{"compound": "In2CF2", "space_group": "P-3m1", "method": "TM", "ΔHf [eV/atom]": -0.94}
{"compound": "Cs2LiInF6", "space_group": "P-3m1, trigonal", "method": "r²SCAN+D3(BJ)", "ΔHf [eV/atom]": -3.01}
{"compound": "Al4SnSiSe2", "space_group": "I-4, tetragonal", "method": "PBEsol", "ΔHf [eV/atom]": -0.22}
{"compound": "TiW3N4", "space_group": "P-6m2, hexagonal", "method": "HSE06", "remark": "doubtful: it includes the strain energy of another functional's geometry", "ΔHf [eV/atom]": -0.55}
{"compound": "ScBiS3", "space_group": "R3c, rhombohedral", "method": "r2SCAN", "ΔHf [eV/atom]": -1.30}
{"compound": "Hf3VC4", "space_group": "Pm-3m, cubic", "method": "MS-PBEl", "ΔHf [eV/atom]": -0.74}
{"compound": "ScPt5P", "space_group": "P4/mmm, tetragonal", "method": "r2SCAN", "ΔHf [eV/atom]": -0.92}
{"compound": "Ta2W", "space_group": "P4/nmm, tetragonal", "method": "HSE06", "ΔHf [eV/atom]": -0.05}